| Compound | Symmetry | Case | Theory | Enthalpy of formation [eV per atom] | lab value |
|---|---|---|---|---|---|
| Cs2CuSbBr6 | R3m | - | HSEsol | -1.2 | - |
| VCrB4 | P6/mmm, #191 | - | r2SCAN meta-GGA | -0.6 | - |
| RbLiTiF6 | P-1, #2 | spin-restricted | r2SCAN+U | -3.4 | - |
| 2H-LiNbSe2 | - | - | r2SCAN+rVV10 | -1.3 | - |
| TlLuO2 | P63/mmc, #194 | - | r2SCANh | -2.6 | - |
| Cu6I5Br | P3m1 | - | r2SCAN+D3 | -0.2 | - |
| tetragonal beryllium sulfate | - | - | DFT (PBE) | -1.8 | formation enthalpy -286 kcal/mol (298 K) |
| Ca2YTaO6 | R-3, #148 | - | HSE06 hybrid DFT | -3.3 | - |
| WMoC | Pmn21, #31 | - | r2SCAN meta-GGA | -0.1 | - |
| Ba2Pt2In | C2/c | - | r2SCAN meta-GGA | -0.8 | - |
| Sc4Ni2InSi4 | C2/m | - | r2SCAN meta-GGA | -0.8 | - |
| TlP6Cl | P1, #1 | - | r2SCAN meta-GGA | -0.3 | - |
| sodium fluoride | R3m, #160 | - | HSE06 hybrid DFT | -2.8 | NaF (villiaumite, Fm-3m): formation enthalpy -137.1 kcal/mol |
| NaAgO | I4/mmm, #139 | - | r2SCAN meta-GGA | -0.9 | - |
| KAu3As2 | P1 | no spin | r2SCAN meta-GGA | -0.3 | - |
| KCr2RuO6 | C2221 | - | r2SCAN meta-GGA | -1.9 | - |